DFT results

Mo2CoNi2Si4 (space group P-3m1), (10-10) surface, 6.5 Å film by DFT-r2SCAN => surface energy σ 1.94 J/m^2
MgTi₄N₅ (space group No. 71) by DFT-r2SCAN => unit-cell edge length a 3.001 Å, unit-cell edge length b 4.225 Å, lattice parameter c 15.01 Å, density 4.986 g/cm³, mean nearest-neighbor separation 2.108 Å, closest atom–atom distance 2.099 Å
(1 1 0)-oriented Ag₂CdSiSe₂Te₂ surface (space group No. 42), 15.1 Å slab by DFT (LDA) (remark: doubtful: it includes the strain energy of another functional's geometry) => surface energy σ 0.45 J/m^2
FeCoZn (space group I4mm), (110) surface, 10.1 Å film by DFT-PBEsol => total magnetic moment per atom 1.27 μ_B/atom
IrRh₄ (space group No. 87) by DFT-PBEsol => electronic density of states near the Fermi level (within about 0.2 eV) 1.220 states/eV per atom
RbLiWO₄ (space group No. 82) by MACE-MPA-0 (machine-learned potential) => mean atomic volume 20.0 Å³/atom
Ca₂GeP₂ (space group No. 36), neutral interstitial P, 30-atom simulation cell, with respect to the elemental phases by DFT-r2SCAN => formation enthalpy 1.34 eV
(11-20)-oriented LaRuCo₂ surface (space group No. 160), 4.1 Å slab by DFT-HSE06 => total magnetic moment per atom 1.10 μ_B/atom
LuScCu₂O₂Se₂ (space group No. 99), neutral missing Cu atom, 32-atom simulation cell, with respect to the elemental phases by DFT-HSE06 (remark: doubtful: it includes the strain energy of another functional's geometry) => formation enthalpy 0.58 eV
BaFeO₃ (space group No. 221), substitutional Y impurity at the Ba site, sublattice concentration 1/7 by DFT-HSE06 (remark: doubtful: it includes the strain energy of another functional's geometry) => energy of substitution -3.28 eV
Cr₄Cu₂CN (space group No. 25) by DFT-PBEsol (remark: doubtful) => maximum site-projected spin moment 0.681 μ_B
Pd₂Si (palladium silicide) (space group No. 157) by v2-sregTM => electronic density of states near the Fermi level (within about 0.4 eV) 0.226 states/eV per atom
CdSe (cadmium selenide) (space group No. 225), substitutional Ge impurity at the Se site, sublattice concentration 1/16 by TM (remark: doubtful: the average over energy may be far from the value at the Fermi level itself, and can even change the other way) => electronic density of states near the Fermi level (within about 0.4 eV) 0.278 states/eV per atom
Nb₄W₂Mo₃ (space group No. 164) by optB88-vdW (remark: doubtful: the average over energy may be far from the value at the Fermi level itself, and can even change the other way) => electronic density of states near the Fermi level (within about 0.4 eV) 0.573 states/eV per atom
Ti₃GeN (space group No. 63) by r2SCAN+rVV10 => electronic density of states near the Fermi level (within about 0.4 eV) 0.512 states/eV per atom
Pd7GaAs2 (space group I4/mmm), Pb substituting for Ga, 1 in 5 by r2SCAN-L => electronic density of states near the Fermi level (within about 0.4 eV) 0.394 states/eV per atom